Calculated properties

Mg3ZrPd4 (space group P4/mmm), Zr_Pd× (8-fold site), 32-atom supercell
functional: DFT (PBEsol)
density of states within about 0.4 eV of the Fermi level: 0.568 states/eV per atom

Hf2Zr3NbN6 (space group P4mm), C substituting for N (next to 1 Hf and 5 Zr), 8.33% C
functional: DFT (PBEsol)
density of states within about 0.4 eV of the Fermi level: 0.314 states/eV per atom

rock-salt chromium(III) nitride (space group Fm-3m), Al_Cr, 25% Al substitution
functional: WC
remark: not the ground state
density of states within about 0.4 eV of the Fermi level: 0.696 states/eV per atom
spin polarisation near the Fermi level: 72.56 %
net spin moment of the cell: 7.609 μB
largest spin moment on one atom: 2.103 μB

ScZrTi2P2 (space group I4mm)
functional: DFT (r2SCAN)
density of states within about 0.4 eV of the Fermi level: 0.699 states/eV per atom

CaPd3Si2 (space group Imm2), Ge_Si (site 2 of 2), on 1 of 12 sublattice sites
functional: DFT (PBEsol)
density of states within about 0.4 eV of the Fermi level: 0.376 states/eV per atom

Zr2Co2Au (space group P4/mbm), Va_Co×, 30-atom supercell
functional: DFT (PBEsol)
density of states within about 0.4 eV of the Fermi level: 0.935 states/eV per atom

RhPt2ZnO6 (space group Cmmm), Cl_O (4-fold site), on 1 of 18 sublattice sites
functional: DFT (PBEsol)
density of states within about 0.4 eV of the Fermi level: 0.288 states/eV per atom
net spin moment of the cell: 0.000 μB
largest spin moment on one atom: 0.000 μB

TiNbCSn (space group P-6m2), Pb_Sn (next to 6 Nb and 6 Sn), on 1 of 8 sublattice sites
functional: DFT (r2SCAN)
density of states within about 0.4 eV of the Fermi level: 0.521 states/eV per atom

MnFe2PtNi12 (space group I4/mmm), Va_Fe×, 32-atom supercell
functional: DFT (PBEsol)
density of states within about 0.4 eV of the Fermi level: 1.126 states/eV per atom
spin polarisation near the Fermi level: -37.85 %
net spin moment of the cell: 30.57 μB
largest spin moment on one atom: 3.384 μB

NbNi2Al (space group P6_3/mmc), Ni_Nb×, 32-atom supercell
functional: hybrid DFT (HSE06)
density of states within about 0.4 eV of the Fermi level: 0.387 states/eV per atom

LaZrSi (space group P4/nmm)
functional: LAK
density of states within about 0.4 eV of the Fermi level: 1.029 states/eV per atom

A15 Nb3Pt
functional: HSE03
remark: doubtful: the average over energy may be far from the value at the Fermi level itself, and can even change the other way
density of states within about 0.4 eV of the Fermi level: 0.970 states/eV per atom

ordered Sn0.2Ge0.8 (space group C2/m), Sb_Sn, on 1 of 6 sublattice sites
functional: rSCAN
density of states within about 0.4 eV of the Fermi level: 0.201 states/eV per atom

HfZr2Ru3Ge2Si (space group Amm2)
functional: DFT (r2SCAN)
density of states within about 0.4 eV of the Fermi level: 0.430 states/eV per atom

Zr2Pt2GaAl (space group P-6m2)
functional: rVV10
density of states within about 0.4 eV of the Fermi level: 0.671 states/eV per atom

SrLaTi2O6 (space group P4/mmm)
functional: MS1
density of states within about 0.4 eV of the Fermi level: 0.271 states/eV per atom